## orthorhombic ordered CdS₀.₄Se₀.₆ (#44)
Stillinger-Weber (force field) results
atomic volume: 26.5 Å³ per atom

## monoclinic YSc₅N₆ (#10)
PET-MAD-S 1.6 (machine-learned potential) results
atomic volume: 11.8 Å³ per atom

## SrCa3Ge2S8 (C2)
PET-OMat-S (machine-learned potential) results
atomic volume: 26.1 Å³ per atom

## orthorhombic Ta₅VCrGa (#25)
MACE-MPA-0 (machine-learned potential) results
atomic volume: 16.4 Å³ per atom